DFT results

| compound | space group | theory | result |
|---|---|---|---|
| TlAlPAs | #160 | PBEsol+D3 | calculated smallest valence-to-conduction band gap at the same k-point 0.298 eV |
| Fe2Co3PtNi6 | #6 | optB88-vdW | DOS near EF (about ±0.4 eV) 1.068 states/eV per atom; spin polarization around the Fermi energy -50.09 %; largest atomic spin magnetic moment 2.775 μ_B |